DFT results

At the DFT (r2SCAN) level, Cl diffusing interstitially in IrSi (iridium silicide) (#62) (at the highest saddle for diffusion along [010], Cl next to 3 Si and 2 Ir, host Si displaced off the lattice sites) shows a ħω of Cl (softer of two modes perpendicular to the path, fixed host) of 31 meV and a vibrational quantum of Cl for the higher of two modes orthogonal to the reaction coordinate (rigid host) of 37 meV.
According to DFT (r2SCAN), a Cl interstitial (Cl<sub>i</sub>) in Ti<sub>2</sub>CN (#141) (another low site, Cl takes a site of N and pushes that atom out, Cl next to 6 Ti and 7 C and 4 N, one N atom moved from its own site to a site of C, host C displaced off the lattice sites, 0.03 Å from the nearest ideal N site) has a smallest ħω of the three localized Cl modes in a rigid host lattice of 40 meV, a second-lowest of the three local vibrational mode energies of Cl (host atoms fixed) of 42 meV and a ħω_max of the three Cl modes (fixed host) of 44 meV.